At the r²SCAN on HSE06 geometries level, Sc$_{\mathrm{Ga}}$–V$_{\mathrm{N}}$ in wurtzite gallium mononitride (charge -1, spin 1, about Cs symmetry, nucleus: Ga with 3 N at 1.99 to 2.00 Å, 2.87 Å from the atom with the most spin) (remark: the ground state is unsure) shows a ⁶⁹Ga quadrupolar coupling constant C$_{Q}$ of 11.2 MHz and a Voronoi atomic spin population ρ of 0.269 electrons.